Simulation summary

tetragonal AlInAs2(100) [zincblende (110)] with a cubic LaB6(111) overlayer was studied in r2SCAN+rVV10 with HSE06 band edges (remark: this method failed a lab check: a barrier's change between two metals on one substrate), where its electron barrier equals 0.657 eV and its hole barrier equals 0.741 eV.
tetragonal Ba3SiO5(112) deposited on orthorhombic InS(100) was studied in r2SCAN+rVV10, where its work of separation equals 0.485 J/m², its shortest distance across equals 2.01 Å and its interface dipole equals -2.46 eV.
Within r2SCAN+rVV10 with HSE06 band edges, a trigonal CaCd2P2(10-11)/cubic Si(111) stack, lattice match 3 is found to have a valence offset (film less substrate) of -0.211 eV and a conduction offset (film less substrate) of 0.292 eV.
Within r2SCAN+rVV10 with HSE06 band edges, zircon-type ZrSiO4(110) with a cubic TiW(100) [bcc (100)] overlayer (remark: this method failed a lab check: a barrier's change between two metals on one substrate) is found to have an electron barrier of 1.38 eV and a hole barrier of 5.11 eV.